DFT results

hexagonal Ti4SiN2S [P-6m2]
functional: r2SCAN meta-GGA
L* value: 81
a* coordinate in CIELAB color space: -2
CIE b*: 9
chroma in the CIE L*a*b* colour space: 9

monoclinic AuSr8N2 [C2/m]
functional: r2SCAN+rVV10
V_zz(N): -0.77 ×10²¹ V/m²
N quadrupolar asymmetry parameter η_Q: 0.79
N NQCC (absolute value): 0.379 MHz
highest zero-field quadrupole resonance frequency of the N nuclei: 0.360 MHz